Simulation summary

formula & space group & case & method & remark & result \\
\hline
Ba2Ti2O5 & P4/mmm & neutral He interstitial, 36-atom cell & HLE17 & - & density of states within about 0.4 eV of the Fermi level 0.446 states/eV per atom \\
F$_6$In$_2$Zr & C2/m, monoclinic & - & DFT-PBEsol & doubtful: it relaxed to a cell whose proportions differ from the given one's by over 8% & bulk modulus 14 GPa \\
Nb5Si3 & P63/mcm & Rh substituting for Nb (8-fold site), 1 in 20 & GAM & - & density of states within about 0.4 eV of the Fermi level 0.739 states/eV per atom \\
ordered Hf$_{0.5}$Ti$_{0.5}$S$_{0.5}$Se$_{1.5}$ & C2/m, monoclinic & - & HSE06+D3 & - & volume 23 Å³/atom \\